DFT results

## zirconium impurity at the CSL Σ3 (112)[1-10] symmetric tilt boundary in face-centred cubic copper, substitutional at the most compressed Cu site, one solute per 0.63 nm²
DFT (r2SCAN) results
remark: this method missed its lab check
segregation energy relative to a substitutional site in bulk Cu (negative = favorable segregation): 0.46 eV